First-principles data

OH-terminated amorphous InGaZnO<sub>4</sub> (6.9 OH nm⁻²), band of the bend of OH bonded to Ga (the lower in wavenumber of 2 such; one mode per cell), 1.2 nm² surface cell by rev-vdW-DF2 (remark: not checked against measurements; one small patch, and a learned potential made the glass) -> absolute IR intensity A per cell (E-field perpendicular to the surface) 8.5 km/mol
OH-terminated amorphous SiO<sub>2</sub> (4.1 OH nm⁻²), band of the Si-O stretch of OH bonded to Si (the higher in wavenumber of 2 such; 2 modes per cell) at the reacting site after the step O-H* + Hf(NEtMe)4 → O-Hf(NEtMe)3* + HNEtMe, 1.5 nm² surface cell by rev-vdW-DF2 (remark: not checked against measurements; one small patch, and a learned potential made the glass; the product may have lower forms) -> absolute IR intensity A per cell (E-field perpendicular to the surface) 33 km/mol
β-Si<sub>3</sub>N<sub>4</sub>(0001) surface terminated with 6.0 NH<sub>2</sub> and 6.0 NH per nm², band of the symmetric N-H stretch of weakly hydrogen-bonded NH2 bonded to Si (one mode per cell) at the reacting site after the step N-H* + RuCp2 → N-Ru(C5H5)* + CpH, 1.5 nm² surface cell by HSE06-D3(BJ) (remark: not checked against measurements; the product may have lower forms) -> absolute IR intensity A per cell (E-field perpendicular to the surface) 19 km/mol
otherwise H-covered Si(110), band of the umbrella of CH3 bonded to Ga (2 modes per cell) at the reacting site after the step Ga(CH3)3(g) → Ga(CH3)2* + CH3* (at two bonded surface atoms (bare Si and bare Si)), 1.3 nm² cell by r²SCAN+rVV10 (remark: not checked against measurements; the product may have lower forms) -> absolute IR intensity A per cell (E-field perpendicular to the surface) 2.1 km/mol
Ru(0001), with a quarter layer of O in hcp hollows (2×2), band of the C-C stretch of CH bonded to two C and Ru (the 3rd highest in wavenumber of 3 such; 3 modes per cell) at the reacting site after the step RuCp2 → C10H9Ru* + H* (RuCp2 dissociates at a C-H bond of a ring), 1.0 nm² cell by DFT-PBEsol (remark: not checked against measurements; the product may have lower forms) -> absolute IR intensity A per cell (E-field perpendicular to the surface) 5.4 km/mol
Si<sub>0.5</sub>Ge<sub>0.5</sub>(100) dimer row with OH on Si and H on Ge in every dimer, alternating side to side, band of the Si-O stretch of OH bonded to Si (mixed with the bend of OH bonded to Si; motion of the slab's own bonds; 2 modes per cell) at the reacting site after the step O-H* + SiMe3(NMe2) → O-SiMe3* + HNMe2, 1.2 nm² surface cell by DFT-PBEsol (remark: not checked against measurements; one random arrangement of the alloy; the product may have lower forms; rough, from few k-points) -> integrated IR absorption intensity per cell, summed over both in-plane polarisations 200 km/mol
bare tungsten (110) substrate, band of the scissor of CH2 bonded to C and S (one mode per cell) at the reacting site after the step EtSH → SEt* + H* (EtSH dissociates at a bond to H), 1.1 nm² surface cell by r²SCAN+rVV10 (remark: not checked against measurements; the product may have lower forms) -> absolute IR intensity A per cell (E-field perpendicular to the surface) 0.7 km/mol
Mo(110) bearing 0.5 ML O at threefold hollow sites in a (2×1) arrangement, band of the wag of NH2 bonded to two Mo (one mode per cell) at the reacting site after the step NH3 → NH2* + H* (NH3 dissociates at a bond to H), 1.1 nm² surface cell by r²SCAN+rVV10 (remark: not checked against measurements; the product may have lower forms) -> absolute IR intensity A per cell (E-field perpendicular to the surface) 0.0 km/mol
bare AlN(10-10), band of the Al-N stretch of N bonded to Al and two C (mixed with the symmetric N-C stretch of CH3 bonded to N; one mode per cell) at the reacting site after the step SiMe3(NMe2) → SiMe3* + NMe2*, 0.9 nm² surface cell by DFT-PBEsol (remark: not checked against measurements; the product may have lower forms) -> absolute IR intensity A per cell (E-field perpendicular to the surface) 0.8 km/mol
hydroxylated α-Al<sub>2</sub>O<sub>3</sub>(0001) surface with 15.3 bridging OH groups per nm², band of the rock of CH3 bonded to N (mixed with the bend of OH bonded to two Al; antisymmetric N-C stretch of CH3 bonded to N; the 2nd highest in wavenumber of 3 such; 2 modes per cell) at the reacting site after the step O-H* + SiMe2(NMe2)2 → O-SiMe2(NMe2)* + HNMe2, 1.4 nm² surface cell by DFT-PBEsol (remark: not checked against measurements; the product may have lower forms) -> absolute IR intensity A per cell (E-field perpendicular to the surface) 1.9 km/mol